Calculated properties

Compound & Symmetry & Method & Net magnetic moment [μB per atom] \\
\hline
BaIrB & P63/mmc & r2SCAN & 0.0 \\
Cr3Si-type RhNb$_3$ & - & PBE & 0.0 \\
ZrSiSb & P4/nmm, #129 & r2SCAN+rVV10 & 0.0 \\
NaLaBe4N4 & P4/nbm & r2SCAN & 0.0 \\
intermetallic Co$_2$Ni$_3$Ga$_4$ & P$\bar{3}$1m, #162 & r2SCAN & 0.0 \\
NaTeF5 & Cm & r2SCAN & 0.0 \\
CdSb$_2$O$_4$ & C2/m, #12 & r2SCAN+D4 & 0.0 \\
rubidium germanium chloride (RbGeCl$_3$) & P2$_1$/m, #11 & r2SCAN+rVV10 & 0.0 \\
intermetallic Zr$_3$Ni & Cmcm, #63 & r2SCAN & 0.0 \\
TaMoS$_4$ (tantalum molybdenum sulfide) & Pmma, #51 & r2SCAN & 0.0 \\
K$_2$Ni$_3$S$_2$ (potassium nickel sulfide) & R$\bar{3}$m, #166 & PBE & 0.0 \\
FeO2 & P42/mnm & r2SCAN+U & 0.0 \\
LaNiP (lanthanum nickel phosphide) & P6$_3$/mmc, #194 & r2SCAN & 0.0 \\
CaLaMg$_2$Si$_2$ (calcium lanthanum magnesium silicide) & P4mm, #99 & r2SCAN & 0.2 \\
orthorhombic dicalcium silicide & Pnma, #62 & r2SCAN & 0.0 \\
SrAlF5 & C2/c & PBE & 0.0 \\